DFT results

Compound  Symmetry  Method  Remark  Enthalpy of formation [eV atom⁻¹]
CuInGe2O6  R3  MACE-MPA-0 (machine-learned potential)  -  -1.52
TiNbN  P4/nmm  hybrid DFT (HSE06)  -  -1.21
Ni5Si3  Cmmm  DFT (PBEsol)  -  -0.57
Co5Al4Sn  P4/mmm  DFT (PBEsol)  -  -0.46
NiAgPd2Sn2  P3m1  hybrid DFT (HSE06)  -  -0.43
TiNbAl6  Cmmm  DFT (PBEsol)  -  -0.42
BaPbHf2O6  Pmm2  TPSS  doubtful: it includes the strain energy of another functional's geometry  -3.04
Al3PtCu4  P2/m  MACE-MPA-0 (machine-learned potential)  doubtful: it relaxed to a cell whose proportions differ from the given one's by over 8%  -0.32
Ba7Bi3N2  I4/mmm  DFT (r2SCAN)  -  -1.01
BaSmPt4  F-43m  DFT (r2SCAN)  -  -0.91
K4AuI2Cl  Imma  hybrid DFT (HSE06)  -  -1.39
VRh2  I4/mmm  RPA@r²SCAN  -  -0.29
VSn3S6Se2  C2  DFT (PBEsol)  -  -0.45
ZnPb4SSe4  I4/m  DFT (r2SCAN)  -  -0.62
ordered Sr2Ag2As0.5P0.5Bi  P3m1  optB88-vdW  doubtful: it includes the strain energy of another functional's geometry  -0.71
SnGeSe3  P-31m  r²SCAN+rVV10  -  -0.34